Computed values

interstitial O near the interface of amorphous SiO2 on amorphous InGaZnO4, 3.0 Å into the amorphous InGaZnO4 from interface 2, bonded to 1 In + 1 O at charge +1, bonded to 3 In at charge -2 / HISS (remark: one site in one model; one charge is only metastable; the glass itself may hold the carrier; includes a wider rearrangement of the stack; the same calculation in HSE06 missed its lab check) / (0/-1) charge transition level above the VBM of amorphous InGaZnO4 3.69 eV